{"compound": "CrMnTe2", "space_group": "P-3m1", "system": "with the lattice vectors of CrFeTe2", "method": "AM05", "electronic density of states near the Fermi level (within about 0.2 eV) [states/eV per atom]": 1.180, "average band velocity magnitude at EF [10⁵ m/s]": 2.369, "spin polarization near EF [%]": -31.20, "largest local spin magnetic moment μ_spin [μ_B]": 2.824}
{"compound": "BN", "space_group": "F-43m", "system": "at 4.5 GPa", "experimental value": "BN (cubic (fcc), F-43m) at ambient pressure: a = 3.615 Å; BN (cubic, zincblende, F-43m) at ambient pressure: density 3.48 g/cm³ (theoretical density)", "method": "DFT (PBE)", "lattice parameter a [Å]": 3.611, "ρ [g/cm³]": 3.500, "average nearest-neighbour interatomic distance [Å]": 1.564, "average nearest-neighbor distance at the 4-coordinate B site [Å]": 1.564}